{"compound": "monoclinic ordered PbSe0.375S0.625", "space_group": "#10", "method": "HSE", "onset of strong absorption (10 per μm) [eV]": 1.880, "reflectance at 589 nm [%]": 42.84, "refractive index at 589 nm": 4.675, "extinction coefficient at 589 nm": 0.711, "refractive index at 193 nm": 0.784, "extinction coefficient at 193 nm": 1.750}
{"compound": "hexagonal SiO2 (silicon dioxide)", "space_group": "#182", "system": "Re at the Si position (Re_Si), 25% Re substitution", "method": "TASK", "net spin moment of the cell [μB]": 1.002}
{"compound": "SrCu2O3", "space_group": "Cmmm", "system": "Ce substituting for Sr, 1 in 6", "method": "r²SCAN", "density of states within about 0.4 eV of the Fermi level [states/eV per atom]": 0.402}
{"compound": "orthorhombic Al4AgNiCo2", "space_group": "#65", "method": "r²SCAN", "lattice constant a [Å]": 6.025, "lattice constant b [Å]": 11.99, "lattice constant c [Å]": 2.785}
{"compound": "tetragonal CrLi2NaO4", "space_group": "#121", "system": "neutral vacancy on the Cr sublattice (V_Cr), calculated in a cell of 32 atoms", "method": "r²SCAN", "net spin moment of the cell [μB]": 4.002, "largest spin moment on one atom [μB]": 0.656}
{"compound": "trigonal Al3InAs2Sb2", "space_group": "#156", "system": "(11-20) surface plane, 6.4 Å slab", "method": "optB88-vdW", "ionization potential [eV]": 5.26}
{"compound": "TiTaCN", "space_group": "R3m", "method": "r²SCAN", "lattice constant a [Å]": 3.085, "lattice constant c [Å]": 15.20}
{"compound": "Y4CuSeS2", "space_group": "P2/m", "system": "Sc substituting for Y (next to 2 Cu, 3 S and 1 Se), 1 in 16", "method": "rev-vdW-DF2", "remark": "doubtful: it includes the strain energy of another functional's geometry", "substitution energy [eV]": 0.41}
{"compound": "tetragonal silicon(IV) sulfide", "space_group": "#122", "method": "LAK", "median energy of the optical transitions [eV]": 7.234}
{"compound": "L12 Ru3Nb", "space_group": "#221", "system": "(311) surface plane, 4.6 Å slab", "method": "HSE", "work function [eV]": 4.38}
{"compound": "tetragonal ordered W0.5Mo0.5Pt2", "space_group": "#123", "system": "(110) surface plane, 5.8 Å slab", "method": "HISS+SOC", "work function [eV]": 5.18}
{"compound": "trigonal NiFe2Mn", "space_group": "#156", "method": "MS0", "computed band gap [eV]": 0.00}
{"compound": "orthorhombic Zr2Hf", "space_group": "#63", "system": "(001) surface plane, 7.6 Å slab", "method": "r²SCAN", "density of states within about 0.2 eV of the Fermi level [states/eV per atom]": 1.661}
{"compound": "monoclinic SnPd5Mg6", "space_group": "#12", "system": "neutral N interstitial (N_i), calculated in a cell of 24 atoms", "method": "OFR2", "density of states within about 0.4 eV of the Fermi level [states/eV per atom]": 0.320}
{"compound": "cubic AlTl2NaF6", "space_group": "#225", "system": "Zn at the Tl position (Zn_Tl), 1 of 8 replaced", "method": "MS-B86bl", "net spin moment of the cell [μB]": 0.999, "largest spin moment on one atom [μB]": 0.418}
{"compound": "trigonal Hf2S (dihafnium sulfide)", "space_group": "#164", "method": "HSE", "remark": "doubtful: it includes the strain energy of another functional's geometry", "formation energy [eV/atom]": -1.13}
{"compound": "orthorhombic In5PAs3Sb", "space_group": "#44", "system": "(010) surface plane, 8.7 Å slab", "method": "GGA-PBEsol", "surface energy [J/m2]": 0.52}
{"compound": "La5GeSi2", "space_group": "Fmmm", "method": "r²SCAN", "lattice constant a [Å]": 11.41, "lattice constant b [Å]": 11.41, "lattice constant c [Å]": 13.92}
{"compound": "tetragonal TiHfSb", "space_group": "#129", "method": "HSE", "density of states within about 0.4 eV of the Fermi level [states/eV per atom]": 0.461}
{"compound": "Ag2Cu4Al", "space_group": "R3m", "system": "(11-20) surface, 5.5 Å film", "method": "r²SCAN", "mean distance to the nearest neighbour [Å]": 2.479, "distance between the film's outermost nuclei [Å]": 4.407, "shortest distance between two atoms [Å]": 2.389}
{"compound": "tetragonal InP (indium(III) phosphide)", "space_group": "#136", "system": "(100) surface plane, 10.8 Å slab", "method": "LDA", "electron affinity [eV]": 4.37, "experiment": "InP (F-43m): electron affinity = 4.3 eV ((100) face, cleaned and annealed surface, UV photoemission)"}
{"compound": "rhombohedral MoTiC", "space_group": "#160", "method": "GGA-PBEsol", "density of states within about 0.4 eV of the Fermi level [states/eV per atom]": 0.732}
{"compound": "tetragonal PtRh3", "space_group": "#139", "system": "(100) surface plane, 5.7 Å slab", "method": "HSE", "remark": "doubtful: it includes the strain energy of another functional's geometry", "surface energy [J/m2]": 2.45}
{"compound": "trigonal ordered Sr0.5Ca0.5Si2", "space_group": "#164", "system": "Sc at the Ca position (Sc_Ca), 1 of 4 replaced", "method": "HSE", "density of states within about 0.4 eV of the Fermi level [states/eV per atom]": 0.165}
{"compound": "monoclinic Al9Y2La", "space_group": "#12", "system": "neutral vacancy on the Al sublattice (V_Al) (site 3 of 3), 36-atom cell, chemical potentials of the pure elements", "method": "GGA-PBEsol", "formation energy [eV]": 1.40}
{"compound": "InAlP2", "space_group": "I-42d", "system": "(110) surface, 8.0 Å film", "method": "r²SCAN", "surface energy [J/m2]": 0.87}
{"compound": "monoclinic Sn3Pb3SeTe5", "space_group": "#10", "method": "r²SCAN", "formation energy [eV/atom]": -0.40}
{"compound": "L12 Pd3Ti", "system": "As at the Pd position (As_Pd), 1 of 24 replaced", "method": "LDA", "remark": "doubtful: it includes the strain energy of another functional's geometry", "substitution energy [eV]": 1.90}
{"compound": "Zr2TiNbN4", "space_group": "P-6m2", "system": "neutral Zr-on-Nb antisite, 72-atom cell", "method": "N12", "density of states within about 0.4 eV of the Fermi level [states/eV per atom]": 0.384}
{"compound": "TiPt6Ga", "space_group": "P4/mmm", "system": "neutral Pt vacancy (next to 4 Ga and 8 Pt), 32-atom cell, from the pure elements", "method": "HSE", "remark": "doubtful: it includes the strain energy of another functional's geometry", "formation energy [eV]": 1.45}
{"compound": "monoclinic Ni4PdFe", "space_group": "#12", "method": "EAM (force field)", "shear modulus (Hill average) [GPa]": 59.06, "Young's modulus (Hill average) [GPa]": 156.8, "Poisson's ratio (Hill average)": 0.328, "longitudinal speed of sound in a polycrystal [km/s]": 4.968, "transverse speed of sound in a polycrystal [km/s]": 2.516, "elastic Debye temperature [K]": 369.1}
{"compound": "orthorhombic Ag3NiCo4", "space_group": "#65", "method": "PET-OMat-S (machine-learned potential)", "volume [Å³/atom]": 13.5}